DFT results

Crystal, Space group, Method, Result
GeSiC2, P3m1, PBEsol, density 4.664 g/cm³; mean distance to the nearest neighbour 1.914 Å; lattice constant a 3.151 Å; lattice constant c 10.33 Å; mean distance from the Ge site to its 4 nearest neighbours 1.954 Å
ZrMoTi2Si4, Pmm2, r2SCAN, density 5.200 g/cm³; mean distance to the nearest neighbour 2.560 Å; lattice constant a 3.567 Å; lattice constant b 7.433 Å; lattice constant c 4.761 Å; mean distance from the Mo site to its 10 nearest neighbours 2.746 Å
La3RuAl2O9, P4/mmm, PBE, density 6.813 g/cm³; mean distance to the nearest neighbour 2.076 Å; lattice constant a 3.880 Å; lattice constant c 11.59 Å; mean distance from the Ru site to its 6 nearest neighbours 1.974 Å
PdSi2, I4/mcm, PBEsol, density 6.134 g/cm³; mean distance to the nearest neighbour 2.449 Å; lattice constant a 5.750 Å; lattice constant c 5.325 Å; mean distance from the Si site to its 15 nearest neighbours 2.935 Å
PbZnSSe, P63mc, rev-vdW-DF2, density 6.213 g/cm³; mean distance to the nearest neighbour 2.531 Å; lattice constant a 3.936 Å; lattice constant c 15.28 Å; mean distance from the Zn site to its 4 nearest neighbours 2.419 Å
Nb2Ge3C5, R3m, PBEsol, density 5.986 g/cm³; mean distance to the nearest neighbour 2.007 Å; lattice constant a 3.263 Å; lattice constant c 41.85 Å; mean distance from the Ge site to its 4 nearest neighbours 2.000 Å
Ti2W2NiCu3, I4mm, PBE, density 10.54 g/cm³; mean distance to the nearest neighbour 2.580 Å; lattice constant a 4.444 Å; lattice constant c 11.37 Å; mean distance from the Ni site to its 14 nearest neighbours 2.784 Å
W2S3Te, Pmn21, rev-vdW-DF2, density 8.148 g/cm³; mean distance to the nearest neighbour 2.466 Å; lattice constant a 3.255 Å; lattice constant b 13.24 Å; lattice constant c 5.594 Å; mean distance from the W site to its 6 nearest neighbours 2.499 Å